Relaxed structures from a DFT study of N at the Σ3 (111)[1-10] symmetric tilt grain boundary in bcc Ta

They can include metastable forms and reference structures, such as a clean host or a free molecule. Learned potentials proposed many of the starting structures, and made any amorphous part.

A periodic cell (1 N and 128 Ta atoms), relaxed in r2SCAN:
129
Lattice="13.2193 0 0 0 13.2193 0 0 0 13.2193" pbc="T T T"
N 1.652 0 0.001
Ta 3.675 0 0.001
Ta 6.665 0 0.001
Ta 9.859 0 0.001
Ta 12.85 0 0.001
Ta 3.326 3.304 0.001
Ta 6.624 3.335 0.002
Ta 9.9 3.335 0.002
Ta 13.198 3.304 0.001
Ta 0.026 6.61 0.001
Ta 3.279 6.61 0.001
Ta 6.599 6.61 0.001
Ta 9.925 6.61 0.001
Ta 3.326 9.916 0.001
Ta 6.624 9.884 0.001
Ta 9.9 9.884 0.001
Ta 13.198 9.916 0.001
Ta 1.652 1.574 1.574
Ta 1.652 11.646 1.575
Ta 5.024 1.697 1.697
Ta 8.262 1.674 1.677
Ta 11.5 1.697 1.697
Ta 1.652 4.932 1.653
Ta 4.946 4.965 1.656
Ta 8.262 4.976 1.652
Ta 11.578 4.965 1.656
Ta 8.262 8.247 1.653
Ta 1.652 8.287 1.653
Ta 4.946 8.255 1.655
Ta 11.578 8.255 1.655
Ta 5.022 11.524 1.697
Ta 8.262 11.544 1.676
Ta 11.502 11.524 1.697
Ta 3.326 0.001 3.305
Ta 6.625 -0.001 3.336
Ta 9.899 -0.001 3.336
Ta 13.198 0.001 3.305
Ta 0.006 3.302 3.305
Ta 3.299 3.302 3.305
Ta 6.616 3.321 3.321
Ta 9.908 3.321 3.321
Ta 0.01 6.609 3.302
Ta 3.295 6.609 3.302
Ta 6.603 6.609 3.307
Ta 9.921 6.609 3.307
Ta 0.005 9.916 3.304
Ta 3.3 9.916 3.304
Ta 6.615 9.899 3.322
Ta 9.909 9.899 3.322
Ta 1.652 1.651 4.935
Ta 1.652 11.569 4.933
Ta 4.949 1.654 4.967
Ta 8.262 1.651 4.975
Ta 11.575 1.654 4.967
Ta 1.652 4.955 4.958
Ta 4.95 4.957 4.96
Ta 8.262 4.965 4.965
Ta 11.574 4.957 4.96
Ta 1.652 8.263 4.958
Ta 4.949 8.261 4.96
Ta 8.262 8.256 4.964
Ta 11.575 8.261 4.96
Ta 4.948 11.566 4.966
Ta 8.262 11.567 4.975
Ta 11.576 11.566 4.966
Ta 0.022 0 6.611
Ta 3.282 0 6.611
Ta 6.602 0 6.611
Ta 9.922 0 6.611
Ta 0.01 3.298 6.611
Ta 3.294 3.298 6.611
Ta 6.604 3.307 6.61
Ta 9.92 3.307 6.61
Ta 3.307 6.61 6.611
Ta 6.6 6.61 6.611
Ta 9.924 6.61 6.611
Ta 13.217 6.61 6.611
Ta 0.01 9.922 6.611
Ta 3.294 9.922 6.611
Ta 6.604 9.913 6.612
Ta 9.92 9.913 6.612
Ta 8.262 1.652 8.247
Ta 8.262 11.569 8.247
Ta 1.652 1.65 8.289
Ta 4.948 1.653 8.256
Ta 11.576 1.653 8.256
Ta 1.652 4.957 8.264
Ta 4.949 4.958 8.262
Ta 8.262 4.963 8.258
Ta 11.575 4.958 8.262
Ta 1.652 8.264 8.264
Ta 4.95 8.263 8.262
Ta 8.262 8.255 8.257
Ta 11.574 8.263 8.262
Ta 1.652 11.568 8.287
Ta 4.949 11.566 8.255
Ta 11.575 11.566 8.255
Ta 3.326 -0.001 9.917
Ta 6.625 0.001 9.886
Ta 9.899 0.001 9.886
Ta 13.198 -0.001 9.917
Ta 0.005 3.303 9.918
Ta 3.3 3.303 9.918
Ta 6.615 3.32 9.9
Ta 9.909 3.32 9.9
Ta 0.01 6.61 9.92
Ta 3.295 6.61 9.92
Ta 6.603 6.61 9.915
Ta 9.921 6.61 9.915
Ta 0.006 9.917 9.917
Ta 3.299 9.917 9.917
Ta 6.616 9.898 9.901
Ta 9.908 9.898 9.901
Ta 5.022 1.696 11.525
Ta 8.262 1.675 11.546
Ta 11.502 1.696 11.525
Ta 5.024 11.523 11.525
Ta 8.262 11.546 11.545
Ta 11.5 11.523 11.525
Ta 1.652 1.573 11.647
Ta 1.652 4.932 11.568
Ta 4.946 4.965 11.567
Ta 8.262 4.973 11.569
Ta 11.578 4.965 11.567
Ta 8.262 8.244 11.57
Ta 1.652 8.287 11.569
Ta 4.946 8.254 11.566
Ta 11.578 8.254 11.566
Ta 1.652 11.646 11.648

A periodic cell (1 N and 127 Ta atoms), relaxed in r2SCAN:
128
Lattice="13.2193 0 0 0 13.2193 0 0 0 13.2193" pbc="T T T"
Ta 3.411 0.001 0
Ta 6.601 0.001 0
Ta 9.534 0.001 0
N 11.648 0.001 0
Ta 3.297 3.293 -0.001
Ta 6.61 3.323 0
Ta 0.019 3.373 0
Ta 0.004 6.61 0
Ta 3.299 6.61 0
Ta 6.621 6.61 0
Ta 9.952 6.61 0
Ta 0.019 9.847 0
Ta 3.297 9.927 0
Ta 6.61 9.897 -0.001
Ta 9.928 9.927 0.001
Ta 11.661 1.498 1.497
Ta 11.659 11.723 1.498
Ta 1.627 1.585 1.587
Ta 4.962 4.96 1.648
Ta 4.962 8.26 1.648
Ta 1.627 11.634 1.585
Ta 4.96 1.669 1.669
Ta 8.236 1.702 1.7
Ta 1.672 4.946 1.662
Ta 11.58 4.936 1.66
Ta 8.287 4.964 1.652
Ta 1.671 8.274 1.662
Ta 8.286 8.255 1.651
Ta 11.581 8.282 1.66
Ta 8.237 11.52 1.699
Ta 4.96 11.551 1.668
Ta 3.297 -0.001 3.294
Ta 6.61 0.001 3.322
Ta 9.928 0.002 3.292
Ta 0.029 3.28 3.281
Ta 3.304 3.292 3.29
Ta 6.617 3.315 3.313
Ta 9.953 3.298 3.298
Ta 0.015 6.61 3.294
Ta 3.314 6.611 3.301
Ta 6.627 6.609 3.303
Ta 9.942 6.61 3.299
Ta 0.029 9.939 3.281
Ta 3.303 9.929 3.29
Ta 6.617 9.907 3.313
Ta 9.952 9.922 3.297
Ta 0.019 0.001 3.374
Ta 1.673 1.662 4.948
Ta 11.58 1.662 4.938
Ta 1.671 11.558 4.947
Ta 11.58 11.56 4.936
Ta 4.962 1.65 4.959
Ta 8.285 1.654 4.963
Ta 1.665 4.956 4.956
Ta 4.973 4.958 4.959
Ta 8.285 4.956 4.957
Ta 11.59 4.952 4.952
Ta 1.664 8.264 4.955
Ta 4.975 8.263 4.957
Ta 8.286 8.264 4.955
Ta 11.589 8.267 4.951
Ta 4.962 11.571 4.958
Ta 8.286 11.569 4.962
Ta 0.003 0.001 6.609
Ta 3.302 0.001 6.609
Ta 6.621 0.001 6.609
Ta 9.949 0.001 6.609
Ta 0.015 3.295 6.609
Ta 3.313 3.302 6.61
Ta 6.626 3.303 6.609
Ta 9.941 3.299 6.61
Ta 0.016 6.61 6.609
Ta 3.323 6.61 6.609
Ta 6.634 6.61 6.609
Ta 9.93 6.61 6.609
Ta 0.015 9.925 6.61
Ta 3.313 9.918 6.609
Ta 6.626 9.917 6.609
Ta 9.941 9.921 6.608
Ta 4.962 1.649 8.26
Ta 1.671 1.662 8.271
Ta 8.286 1.651 8.257
Ta 11.58 1.66 8.282
Ta 1.664 4.956 8.263
Ta 4.975 4.957 8.261
Ta 8.286 4.956 8.263
Ta 11.589 4.953 8.268
Ta 1.665 8.264 8.262
Ta 4.973 8.262 8.26
Ta 8.285 8.264 8.262
Ta 11.59 8.268 8.266
Ta 1.673 11.558 8.271
Ta 4.962 11.571 8.259
Ta 8.285 11.567 8.255
Ta 11.58 11.559 8.281
Ta 0.019 0 9.845
Ta 3.297 0.002 9.925
Ta 6.61 0 9.896
Ta 9.928 -0.001 9.927
Ta 0.029 3.281 9.938
Ta 3.303 3.291 9.929
Ta 6.617 3.314 9.906
Ta 9.952 3.298 9.922
Ta 0.015 6.61 9.925
Ta 3.314 6.61 9.917
Ta 6.627 6.611 9.915
Ta 9.942 6.611 9.92
Ta 0.029 9.94 9.938
Ta 3.304 9.929 9.929
Ta 6.617 9.905 9.905
Ta 9.953 9.923 9.921
Ta 8.237 1.7 11.519
Ta 8.236 11.518 11.518
Ta 4.96 11.552 11.549
Ta 1.627 1.586 11.634
Ta 4.96 1.669 11.55
Ta 1.671 4.947 11.557
Ta 11.581 4.938 11.558
Ta 4.962 4.96 11.57
Ta 8.286 4.965 11.568
Ta 1.672 8.274 11.556
Ta 4.962 8.26 11.571
Ta 8.287 8.256 11.567
Ta 11.58 8.284 11.558
Ta 1.627 11.635 11.632
Ta 11.66 1.498 11.721
Ta 11.661 11.722 11.722
Ta 9.928 3.294 13.218

A periodic cell (1 N and 118 Ta atoms), relaxed in r2SCAN with the first 15 atoms held:
119
Lattice="9.3474 0 0 4.6737 8.0951 0 0 0 28.5503" pbc="T T T"
Ta 2.171 1.253 0
Ta 7.177 1.253 0
Ta 4.674 2.698 0
Ta 9.347 3.693 0
Ta 4.674 5.588 0
Ta 7.872 6.249 0
Ta 10.823 6.249 0
Ta 0 0 1.422
Ta 4.674 0.102 1.476
Ta 2.425 3.997 1.476
Ta 6.923 3.997 1.476
Ta 0 0 27.129
Ta 4.674 0.102 27.075
Ta 2.425 3.997 27.075
Ta 6.923 3.997 27.075
Ta 9.36 2.572 2.451
Ta 6.903 6.807 2.46
Ta 11.8 6.797 2.453
Ta 4.677 2.695 2.592
Ta 9.352 5.394 2.673
Ta 2.377 1.364 3.314
Ta 6.984 1.365 3.289
Ta 4.68 5.353 3.313
Ta 7.049 4.07 4.3
Ta 11.658 4.063 4.297
Ta 4.684 8.088 4.258
Ta 9.347 8.052 4.301
Ta 9.365 2.677 5.225
Ta 11.712 6.741 5.226
Ta 4.684 2.692 5.337
Ta 6.988 6.758 5.261
Ta 7.034 1.336 6.116
Ta 9.345 5.397 6.072
Ta 2.362 1.355 6.191
Ta 4.681 5.368 6.19
Ta 2.339 4.045 7.142
Ta 7.029 4.034 7.137
Ta 4.7 8.079 7.13
Ta 9.368 8.086 7.137
Ta 9.399 2.721 8.057
Ta 7.03 6.734 8.118
Ta 11.691 6.69 8.057
Ta 4.717 2.671 8.308
Ta 7.229 1.223 8.85
Ta 9.328 5.407 8.948
Ta 2.318 1.345 9.046
Ta 4.666 5.412 9.047
Ta 4.716 0.121 9.991
Ta 6.924 3.948 9.992
Ta 2.337 4.046 9.996
Ta 4.719 8.067 10.022
N 5.773 2.062 10.112
Ta 11.644 6.726 10.95
Ta 9.342 2.741 10.951
Ta 7.028 6.734 10.998
Ta 7.049 1.325 11.725
Ta 4.545 2.77 11.686
Ta 9.305 5.421 11.699
Ta 2.178 1.292 11.849
Ta 4.642 5.557 11.85
Ta 7.046 4.136 12.827
Ta 11.512 4.144 12.839
Ta 9.285 8.016 12.826
Ta 9.288 0.031 12.87
Ta 3.133 1.879 14.301
Ta 6.082 1.882 14.262
Ta 9.281 2.526 14.3
Ta 4.611 4.439 14.302
Ta 9.285 5.428 14.303
Ta 6.789 6.871 14.265
Ta 11.795 6.883 14.3
Ta 9.309 0.018 15.715
Ta 7.053 4.113 15.764
Ta 11.544 4.125 15.776
Ta 9.31 8.023 15.763
Ta 2.19 1.305 16.748
Ta 7.082 1.308 16.73
Ta 4.638 5.542 16.748
Ta 9.314 5.417 16.897
Ta 4.637 2.717 16.975
Ta 9.312 2.749 17.602
Ta 7.011 6.745 17.601
Ta 11.623 6.75 17.603
Ta 9.319 0.015 18.564
Ta 4.648 0.056 18.585
Ta 2.343 4.043 18.589
Ta 6.949 4.041 18.584
Ta 7.008 1.35 19.526
Ta 2.29 1.35 19.527
Ta 4.649 5.434 19.528
Ta 9.322 5.411 19.627
Ta 4.651 2.71 20.349
Ta 9.324 2.712 20.474
Ta 6.988 6.758 20.473
Ta 11.662 6.759 20.475
Ta 4.654 0.011 21.421
Ta 9.327 0.01 21.422
Ta 6.99 4.057 21.421
Ta 11.664 4.058 21.422
Ta 2.32 1.359 22.369
Ta 6.993 1.358 22.37
Ta 4.656 5.402 22.371
Ta 9.331 5.405 22.494
Ta 4.659 2.705 23.218
Ta 9.333 2.682 23.316
Ta 6.974 6.765 23.313
Ta 11.691 6.765 23.316
Ta 9.336 0.005 24.281
Ta 7.032 4.073 24.255
Ta 11.638 4.073 24.256
Ta 9.335 8.062 24.254
Ta 2.36 1.371 25.24
Ta 6.971 1.371 25.243
Ta 4.666 5.363 25.241
Ta 9.343 5.399 25.871
Ta 4.667 2.7 25.959
Ta 9.343 2.574 26.099
Ta 6.897 6.81 26.097
Ta 11.79 6.811 26.098

A periodic cell (1 N and 118 Ta atoms), relaxed in r2SCAN with the first 15 atoms held:
119
Lattice="9.3474 0 0 4.6737 8.0951 0 0 0 28.5503" pbc="T T T"
Ta 2.171 1.253 0
Ta 7.177 1.253 0
Ta 4.674 2.698 0
Ta 9.347 3.693 0
Ta 4.674 5.588 0
Ta 7.872 6.249 0
Ta 10.823 6.249 0
Ta 0 0 1.422
Ta 4.674 0.102 1.476
Ta 2.425 3.997 1.476
Ta 6.923 3.997 1.476
Ta 0 0 27.129
Ta 4.674 0.102 27.075
Ta 2.425 3.997 27.075
Ta 6.923 3.997 27.075
Ta 6.902 6.81 2.449
Ta 11.794 6.81 2.45
Ta 9.348 2.575 2.451
Ta 4.674 2.698 2.594
Ta 9.347 5.399 2.681
Ta 2.368 1.371 3.31
Ta 6.98 1.371 3.31
Ta 4.674 5.364 3.306
Ta 9.348 0.006 4.267
Ta 7.042 4.073 4.296
Ta 11.655 4.072 4.296
Ta 9.348 8.064 4.296
Ta 9.348 2.68 5.231
Ta 6.983 6.767 5.232
Ta 11.713 6.766 5.232
Ta 4.674 2.701 5.338
Ta 9.348 5.402 6.034
Ta 2.333 1.359 6.184
Ta 7.015 1.359 6.184
Ta 4.674 5.397 6.176
Ta 4.674 0.008 7.119
Ta 9.348 0.003 7.127
Ta 2.342 4.052 7.13
Ta 7.006 4.052 7.13
Ta 9.348 2.706 8.071
Ta 6.997 6.76 8.07
Ta 11.698 6.76 8.07
Ta 4.674 2.698 8.214
Ta 9.348 5.425 8.862
Ta 2.298 1.354 9.029
Ta 7.049 1.354 9.03
Ta 4.673 5.421 9.043
Ta 4.674 0.079 9.96
Ta 2.359 4.055 9.97
Ta 6.987 4.055 9.971
Ta 4.674 8.093 9.99
Ta 6.993 6.765 10.938
Ta 11.702 6.765 10.938
Ta 9.348 2.779 11.02
Ta 9.347 5.612 11.529
Ta 4.674 2.732 11.587
Ta 2.237 1.297 11.815
Ta 7.111 1.298 11.816
Ta 4.673 5.528 11.854
N 9.347 3.928 12.829
Ta 7.162 4.103 12.808
Ta 11.533 4.103 12.808
Ta 9.348 8.053 12.817
Ta 9.348 0.012 12.864
Ta 3.194 1.875 14.288
Ta 6.154 1.874 14.289
Ta 4.674 4.425 14.291
Ta 9.347 5.524 14.253
Ta 6.847 6.851 14.268
Ta 11.849 6.851 14.269
Ta 9.348 2.491 14.352
Ta 4.674 8.036 15.723
Ta 7.1 4.102 15.773
Ta 11.595 4.102 15.772
Ta 9.347 8.023 15.784
Ta 2.212 1.289 16.744
Ta 7.136 1.288 16.744
Ta 4.674 5.498 16.759
Ta 9.348 5.383 16.882
Ta 4.673 2.692 16.957
Ta 9.347 2.727 17.622
Ta 7.051 6.719 17.602
Ta 11.644 6.719 17.602
Ta 4.674 0.033 18.593
Ta 2.374 4.013 18.595
Ta 6.975 4.014 18.595
Ta 4.674 8.083 18.564
Ta 2.314 1.325 19.532
Ta 7.034 1.326 19.532
Ta 4.674 5.415 19.534
Ta 9.348 5.39 19.616
Ta 4.673 2.693 20.353
Ta 9.348 2.695 20.478
Ta 7.013 6.738 20.474
Ta 11.682 6.738 20.474
Ta 2.336 4.042 21.427
Ta 7.012 4.042 21.426
Ta 4.674 8.089 21.425
Ta 9.348 8.088 21.423
Ta 2.339 1.345 22.372
Ta 7.009 1.345 22.372
Ta 4.674 5.389 22.375
Ta 9.348 5.391 22.495
Ta 4.674 2.695 23.221
Ta 9.348 2.669 23.318
Ta 6.99 6.754 23.316
Ta 11.705 6.755 23.317
Ta 7.045 4.065 24.257
Ta 11.65 4.065 24.257
Ta 4.674 8.09 24.283
Ta 9.348 8.054 24.256
Ta 2.368 1.364 25.242
Ta 6.979 1.364 25.242
Ta 4.674 5.357 25.245
Ta 9.348 5.396 25.869
Ta 4.674 2.694 25.959
Ta 9.347 2.571 26.1
Ta 6.901 6.806 26.1
Ta 11.794 6.806 26.1

A periodic cell (1 N and 118 Ta atoms), relaxed in r2SCAN with the first 15 atoms held:
119
Lattice="9.3474 0 0 4.6737 8.0951 0 0 0 28.5503" pbc="T T T"
Ta 2.171 1.253 0
Ta 7.177 1.253 0
Ta 4.674 2.698 0
Ta 9.347 3.693 0
Ta 4.674 5.588 0
Ta 7.872 6.249 0
Ta 10.823 6.249 0
Ta 0 0 1.422
Ta 4.674 0.102 1.476
Ta 2.425 3.997 1.476
Ta 6.923 3.997 1.476
Ta 0 0 27.129
Ta 4.674 0.102 27.075
Ta 2.425 3.997 27.075
Ta 6.923 3.997 27.075
Ta 9.347 2.574 2.447
Ta 6.899 6.813 2.456
Ta 11.79 6.815 2.452
Ta 4.669 2.704 2.591
Ta 9.346 5.399 2.68
Ta 2.363 1.376 3.313
Ta 6.973 1.376 3.305
Ta 4.668 5.371 3.31
Ta 9.341 0.011 4.27
Ta 7.035 4.084 4.297
Ta 11.644 4.081 4.288
Ta 9.334 8.065 4.297
Ta 9.347 2.699 5.231
Ta 6.97 6.775 5.249
Ta 11.695 6.765 5.232
Ta 4.654 2.718 5.332
Ta 6.996 1.368 6.148
Ta 9.335 5.418 6.062
Ta 2.324 1.368 6.185
Ta 4.654 5.417 6.193
Ta 4.644 0.018 7.133
Ta 9.33 0.025 7.136
Ta 6.991 4.082 7.116
Ta 11.67 4.069 7.135
Ta 9.345 2.744 8.061
Ta 6.984 6.768 8.103
Ta 11.658 6.759 8.078
Ta 4.635 2.742 8.207
Ta 7.011 1.371 8.876
Ta 9.336 5.429 8.938
Ta 2.284 1.373 9.052
Ta 4.619 5.468 9.063
Ta 4.615 0.069 9.948
Ta 6.94 4.113 9.947
Ta 9.304 0.062 9.991
Ta 11.686 4.067 9.995
Ta 9.361 2.798 10.943
Ta 6.978 6.785 10.987
Ta 11.619 6.817 11.045
Ta 6.966 1.591 11.532
Ta 4.539 2.764 11.549
Ta 9.306 5.428 11.673
Ta 2.156 1.284 11.882
Ta 4.636 5.582 11.884
Ta 11.575 4.09 12.835
Ta 7.06 4.151 12.815
Ta 9.375 7.975 12.789
Ta 9.082 0.112 12.855
N 11.572 8.09 12.88
Ta 6.24 1.77 14.229
Ta 6.797 6.838 14.233
Ta 3.255 1.812 14.283
Ta 4.677 4.344 14.304
Ta 9.299 5.359 14.279
Ta 9.432 2.501 14.369
Ta 11.78 6.715 14.441
Ta 4.683 8.031 15.681
Ta 7.107 4.033 15.765
Ta 11.617 4.007 15.793
Ta 9.341 7.954 15.767
Ta 2.24 1.232 16.734
Ta 7.137 1.23 16.732
Ta 4.68 5.46 16.76
Ta 9.386 5.344 16.873
Ta 4.702 2.63 16.962
Ta 9.37 2.685 17.604
Ta 7.067 6.676 17.588
Ta 11.671 6.673 17.629
Ta 2.393 3.976 18.607
Ta 6.995 3.986 18.583
Ta 4.695 8.052 18.557
Ta 9.363 8.092 18.587
Ta 2.331 1.289 19.53
Ta 7.05 1.299 19.529
Ta 4.696 5.386 19.538
Ta 9.363 5.358 19.62
Ta 4.687 2.661 20.352
Ta 9.364 2.665 20.472
Ta 7.029 6.712 20.471
Ta 11.698 6.711 20.48
Ta 2.348 4.016 21.43
Ta 7.026 4.019 21.415
Ta 4.686 8.066 21.422
Ta 9.359 8.064 21.42
Ta 2.349 1.321 22.373
Ta 7.019 1.325 22.368
Ta 4.687 5.369 22.375
Ta 9.357 5.371 22.495
Ta 4.683 2.677 23.22
Ta 9.355 2.651 23.315
Ta 6.999 6.738 23.318
Ta 11.713 6.738 23.316
Ta 7.053 4.052 24.254
Ta 11.657 4.051 24.257
Ta 9.354 8.041 24.256
Ta 4.681 8.079 24.281
Ta 2.373 1.356 25.244
Ta 6.986 1.356 25.239
Ta 4.679 5.348 25.244
Ta 9.35 5.391 25.869
Ta 4.679 2.688 25.959
Ta 9.351 2.567 26.099
Ta 6.902 6.802 26.1
Ta 11.798 6.801 26.098

A periodic cell (1 N and 118 Ta atoms), relaxed in r2SCAN with the first 15 atoms held:
119
Lattice="9.3474 0 0 4.6737 8.0951 0 0 0 28.5503" pbc="T T T"
Ta 2.171 1.253 0
Ta 7.177 1.253 0
Ta 4.674 2.698 0
Ta 9.347 3.693 0
Ta 4.674 5.588 0
Ta 7.872 6.249 0
Ta 10.823 6.249 0
Ta 0 0 1.422
Ta 4.674 0.102 1.476
Ta 2.425 3.997 1.476
Ta 6.923 3.997 1.476
Ta 0 0 27.129
Ta 4.674 0.102 27.075
Ta 2.425 3.997 27.075
Ta 6.923 3.997 27.075
Ta 9.349 2.571 2.458
Ta 6.9 6.809 2.459
Ta 11.794 6.808 2.461
Ta 4.673 2.695 2.595
Ta 9.347 5.396 2.678
Ta 2.369 1.366 3.325
Ta 6.98 1.368 3.322
Ta 4.675 5.357 3.321
Ta 0.002 -0.001 4.282
Ta 7.048 4.068 4.308
Ta 11.652 4.067 4.302
Ta 9.349 8.055 4.303
Ta 9.351 2.673 5.25
Ta 6.991 6.759 5.249
Ta 4.673 2.696 5.34
Ta 11.708 6.758 5.25
Ta 9.351 5.397 6.08
Ta 2.336 1.347 6.201
Ta 7.011 1.354 6.197
Ta 4.679 5.391 6.195
Ta 0.004 0.001 7.149
Ta 4.667 0.002 7.142
Ta 2.336 4.039 7.142
Ta 7.015 4.049 7.151
Ta 9.357 2.7 8.108
Ta 11.681 6.743 8.082
Ta 7.016 6.752 8.107
Ta 4.665 2.691 8.213
Ta 7.026 1.339 9.035
Ta 4.673 5.412 9.034
Ta 9.356 5.4 8.956
Ta 2.308 1.331 9.069
Ta 4.65 0.042 9.983
Ta 2.361 4.003 9.983
Ta 6.982 4.029 9.987
Ta 4.671 8.092 10.002
Ta 11.666 6.734 10.945
Ta 9.358 2.727 11
Ta 7.041 6.738 10.999
Ta 4.655 2.685 11.543
Ta 9.368 5.409 11.694
Ta 7.093 1.316 11.784
Ta 4.685 5.48 11.785
Ta 2.17 1.251 12.002
Ta 7.141 4.121 12.807
Ta 11.635 4.112 12.806
Ta 9.383 8.017 12.806
Ta 13.888 8.016 12.825
N 1.405 0.809 14.277
Ta 6.304 1.839 14.276
Ta 3.385 1.951 14.276
Ta 9.496 2.49 14.273
Ta 4.747 4.537 14.276
Ta 9.403 5.426 14.278
Ta 11.812 6.815 14.277
Ta 6.908 6.976 14.275
Ta 7.142 4.121 15.746
Ta 11.635 4.112 15.746
Ta 9.382 8.017 15.746
Ta 13.888 8.016 15.726
Ta 2.171 1.251 16.548
Ta 7.092 1.315 16.767
Ta 4.685 5.48 16.765
Ta 9.369 5.409 16.862
Ta 4.655 2.685 17.012
Ta 9.358 2.726 17.552
Ta 7.04 6.738 17.552
Ta 11.668 6.734 17.607
Ta 14.018 8.092 18.549
Ta 4.65 0.04 18.569
Ta 2.362 4.002 18.568
Ta 6.984 4.029 18.564
Ta 2.308 1.33 19.481
Ta 7.025 1.338 19.517
Ta 4.673 5.411 19.516
Ta 9.355 5.399 19.597
Ta 4.663 2.69 20.337
Ta 9.356 2.699 20.444
Ta 7.015 6.751 20.445
Ta 11.681 6.742 20.469
Ta 0.004 0 21.403
Ta 4.667 0.001 21.409
Ta 2.336 4.038 21.409
Ta 7.014 4.048 21.4
Ta 2.336 1.346 22.35
Ta 7.011 1.353 22.355
Ta 4.678 5.39 22.356
Ta 9.351 5.396 22.472
Ta 4.672 2.695 23.21
Ta 9.35 2.673 23.302
Ta 6.99 6.757 23.301
Ta 11.707 6.757 23.302
Ta 7.046 4.067 24.243
Ta 11.649 4.067 24.249
Ta 9.348 8.055 24.248
Ta 4.675 8.094 24.27
Ta 2.368 1.366 25.226
Ta 6.979 1.368 25.23
Ta 4.675 5.357 25.231
Ta 9.347 5.396 25.871
Ta 4.673 2.695 25.955
Ta 9.348 2.571 26.093
Ta 6.901 6.808 26.092
Ta 11.794 6.808 26.09

A periodic cell (1 N and 118 Ta atoms), relaxed in r2SCAN with the first 15 atoms held:
119
Lattice="9.3474 0 0 4.6737 8.0951 0 0 0 28.5503" pbc="T T T"
Ta 2.171 1.253 0
Ta 7.177 1.253 0
Ta 4.674 2.698 0
Ta 9.347 3.693 0
Ta 4.674 5.588 0
Ta 7.872 6.249 0
Ta 10.823 6.249 0
Ta 0 0 1.422
Ta 4.674 0.102 1.476
Ta 2.425 3.997 1.476
Ta 6.923 3.997 1.476
Ta 0 0 27.129
Ta 4.674 0.102 27.075
Ta 2.425 3.997 27.075
Ta 6.923 3.997 27.075
Ta 9.342 2.575 2.444
Ta 6.905 6.809 2.453
Ta 11.799 6.809 2.457
Ta 4.686 2.706 2.589
Ta 9.348 5.398 2.686
Ta 2.372 1.371 3.287
Ta 6.984 1.369 3.31
Ta 4.679 5.371 3.319
Ta 9.348 0.006 4.276
Ta 7.051 4.079 4.292
Ta 11.656 4.083 4.273
Ta 9.357 8.06 4.293
Ta 9.348 2.705 5.214
Ta 6.993 6.77 5.238
Ta 4.692 2.72 5.312
Ta 11.716 6.761 5.258
Ta 2.347 1.378 6.097
Ta 9.337 5.419 6.075
Ta 7.019 1.359 6.19
Ta 4.708 5.418 6.199
Ta 0.021 0.025 7.133
Ta 4.681 0.02 7.129
Ta 7.019 4.063 7.142
Ta 11.696 4.091 7.109
Ta 9.313 2.743 8.038
Ta 11.696 6.764 8.1
Ta 4.742 2.731 8.172
Ta 7.023 6.79 8.199
Ta 2.325 1.605 8.816
Ta 7.047 1.308 9.037
Ta 9.352 5.389 8.955
Ta 4.691 5.407 9.067
Ta 4.592 0.02 9.986
Ta 6.989 3.966 10
Ta 2.378 4.08 10.002
N 7.029 8.034 9.993
Ta 4.774 8.069 10.001
Ta 9.352 2.694 10.939
Ta 11.673 6.736 10.948
Ta 7.051 6.481 11.295
Ta 4.679 2.657 11.61
Ta 2.268 1.252 11.736
Ta 9.435 5.325 11.687
Ta 7.136 1.224 11.821
Ta 4.604 5.475 11.883
Ta 7.106 3.977 12.836
Ta 11.606 4.055 12.849
Ta 9.367 7.948 12.833
Ta 4.719 8.067 12.87
Ta 3.186 1.793 14.298
Ta 6.15 1.776 14.299
Ta 9.389 2.468 14.292
Ta 4.676 4.324 14.314
Ta 9.294 5.362 14.264
Ta 11.843 6.791 14.256
Ta 6.829 6.802 14.432
Ta 13.999 8.066 15.718
Ta 7.085 4.041 15.788
Ta 11.587 4.061 15.775
Ta 9.342 7.96 15.778
Ta 2.22 1.25 16.761
Ta 7.11 1.245 16.765
Ta 4.669 5.491 16.756
Ta 9.33 5.364 16.863
Ta 4.663 2.662 16.984
Ta 9.335 2.708 17.608
Ta 7.033 6.692 17.614
Ta 11.636 6.688 17.61
Ta 4.664 0.009 18.599
Ta 2.362 3.997 18.59
Ta 6.965 3.997 18.603
Ta 4.665 8.065 18.572
Ta 2.306 1.312 19.537
Ta 7.024 1.308 19.54
Ta 4.661 5.395 19.538
Ta 9.339 5.369 19.622
Ta 4.665 2.674 20.358
Ta 9.338 2.679 20.479
Ta 7.004 6.722 20.479
Ta 11.672 6.722 20.48
Ta 2.328 4.029 21.425
Ta 7.004 4.028 21.429
Ta 4.666 8.075 21.428
Ta 9.34 8.073 21.428
Ta 2.332 1.333 22.374
Ta 7.003 1.333 22.376
Ta 4.667 5.376 22.376
Ta 9.342 5.381 22.498
Ta 4.668 2.685 23.225
Ta 9.343 2.661 23.319
Ta 6.984 6.745 23.319
Ta 11.7 6.744 23.321
Ta 7.04 4.057 24.259
Ta 11.644 4.058 24.259
Ta 9.343 8.047 24.258
Ta 4.67 8.085 24.285
Ta 2.365 1.36 25.244
Ta 6.977 1.36 25.246
Ta 4.671 5.353 25.245
Ta 9.347 5.394 25.867
Ta 4.671 2.692 25.96
Ta 9.345 2.57 26.101
Ta 6.9 6.804 26.099
Ta 11.793 6.804 26.101
